Simulation summary

[RPBE ΔSCF on r2SCAN+rVV10 geometries] bare TiN (100) substrate, O atom (in C11H10Co2O5; bonded to C, and to Ti of the surface; O-C 1.21 Å, O-surface Ti 2.08 Å) of the adsorbed product of the step CCTBA → CO* + C11H10Co2O5* (CCTBA dissociates at its Co-C bond), surface coverage 0.86 nm⁻² (remark: its lab check passed, but had no case like this; the product may have lower forms): O 1s binding energy (referenced to the Fermi level, calibrated to one measured line) = 532.22 eV
[r2SCAN+rVV10] Zr(NMe2)4 adsorbed on bare bixbyite In2O3(111), molecular adsorption, coverage 0.56 nm⁻²: energy cost of deforming the surface to its adsorbed geometry = 0.52 eV, deformation energy of the adsorbate = 1.31 eV, E_int between the deformed adsorbate and surface = -5.29 eV, nonlocal correlation contribution to the adsorption energy (dispersion) = -1.05 eV
[harmonic transition-state theory on optB88-vdW//rev-vdW-DF2] reaction EtCpH* → (EtCp)* + H* on Si-terminated NiSi2(111) precovered with 13.0 Si per nm², 1.15 nm² cell, EtCpH: 1-ethylcyclopentadiene (remark: the same calculation in rev-vdW-DF2 missed its lab check on clean surfaces' barriers; the surface itself rearranges; the layer rearranges into a higher form than its reference, and a lower one may exist; the barrier may be too high, as the path starts above the reactants' lowest state): log10 of the reverse rate constant in s⁻¹ at 300 °C, per site at unit coverages = 4.2
[r²SCAN] indium zinc oxide (amorphous, 2 In per 1 Zn), Zn atom (bonded to 4 O; to 5 O without the defect; 2.44 Å from the defect) at an O vacancy (charge 0; the missing O was bonded to 1 In and 2 Zn; nearest metals Zn at 1.7 Å, In at 1.8 Å, Zn at 2.4 Å, In at 3.5 Å and In at 3.5 Å) (remark: such values missed their lab check; a learned potential made the glass; includes a lasting rearrangement of the glass; the sign means little, as η is near 1): ⁶⁷Zn NQCC (C_Q) = 24.2 MHz, quadrupolar asymmetry = 0.95
[PW6B95-D3(BJ)//ωB97X-D3(BJ)] product complex of the gas-phase ligand exchange Co(acac)2 + Si2H6 → CoH(acac) + CH3C(O)CHC(CH3)OSiH2SiH3, quartet; acac: acetylacetonate (remark: not checked against measurements): 298 K enthalpy referenced to the isolated reactants = 72.8 kJ mol⁻¹
[HSE06] an O vacancy near the interface of nitrided SiO2 on 4H-SiC(11-20), 0.6 Å into the amorphous SiO2 from interface 1, at a site bonded to 2 Si (remark: one site in one model; one charge is only metastable; this method missed its lab check; includes rebonding): Franck–Condon level for -1 → 0 above the valence band top of 4H-SiC = 1.77 eV, relaxation energy after the vertical transition from charge -1 to 0 = 3.02 eV, 1D configuration coordinate offset ΔQ, charge states 0/-1 = 6.7 amu^½ Å
[PBEsol on r2SCAN geometries] amorphous Al2O3 with fluorine, reconstructed, one impact of a neutral 25 eV H atom, impinging along the normal, aimed 0.1 Å from the highest Al, with the line 0.84 Å from an F atom 1.3 Å over the top and 0.10 Å from an Al atom in the top level, surface at 0 K, at maximum projectile force (remark: not checked against measurements; one trajectory, not a mean; a learned potential made the glass): system potential energy measured from that of the unperturbed target and the free projectile = 21.00 eV
[RPBE on r2SCAN geometries] ruthenium monoaluminide [Pm-3m, No. 221], In diffusion via vacancies, at an Al lattice site with a paired Al vacancy, rich limits bounded by the pure elements or by spontaneously forming vacancies, no competing compounds included (remark: the same calculation in r2SCAN missed its lab check; a structure wasn't relaxed in its final electronic state; an upper bound; the vacancy wasn't relaxed in its final electronic state; diffusion in real samples may be far faster): Q with thermal equilibrium vacancies (Ru-rich limit) = 5.00 eV, Q with thermal equilibrium vacancies (Al-rich limit) = 6.27 eV
[r²SCAN] rutile germanium oxide, Ag incorporated on the Ge sublattice (AgGe), defect charge of +1 (remark: such values missed their lab check): initial-state O 1s core-level binding-energy shift relative to the perfect crystal, averaged over 6 atoms 2.0 Å from the defect center = 0.98 eV, initial-state Ge 2p core-level binding-energy shift relative to the perfect crystal, averaged over 2 atoms 2.9 Å from the defect center = 0.25 eV, initial-state O 1s core-level binding-energy shift relative to the perfect crystal, averaged over 4 atoms 3.3 Å from the defect center = 0.31 eV, initial-state O 1s core-level binding-energy shift relative to the perfect crystal, averaged over 3 atoms 3.5 Å from the defect center = 0.23 eV, initial-state Ge 2p core-level binding energy shift relative to the pristine crystal for an atom 3.5 Å from the defect center = 0.28 eV, initial-state O 1s core-level binding-energy shift relative to the perfect crystal, averaged over 2 atoms 4.3 Å from the defect center = 0.39 eV
[RPBE on rescaled rev-vdW-DF2 geometries] Ir_Ti defect 1.3 Å beneath the Al-terminated (110) surface of Al3Ti (remark: the same calculation in rev-vdW-DF2 missed its lab check on pure metals): formation energy of substitutional Ir on the Ti site (referenced to the elemental solids) = -0.27 eV, ΔE_seg (this site minus the equivalent site at 4.0 Å depth) = 0.04 eV
[r2SCAN+rVV10] Co_5/SiO2(101) (α-cristobalite, 4.9 NH2 nm⁻²), lowest-energy structure found, unreacted with the surface (remark: this method missed its lab check; may include a change of the surface itself; the surface is metastable, as it has a lower form): energy gain per atom on clustering of isolated adatoms (positive if clustering is favorable) = 1.04 eV, Eb/n relative to isolated gas-phase atoms (positive = bound) = 2.56 eV
[HSE06] monoclinic zirconium oxide [P21/c, No. 14], Cr incorporated on the Zr sublattice (CrZr), charge 0, spin 1, about C1 symmetry, nucleus: Zr with 7 O at 2.06 to 2.28 Å, 3.27 Å from the atom with the most spin: Voronoi spin population of the atom = 0.005 electrons, s contribution to the site's PAW-sphere spin magnetisation = 0.002 electrons, d-projected spin magnetization within the atom's PAW sphere = 0.003 electrons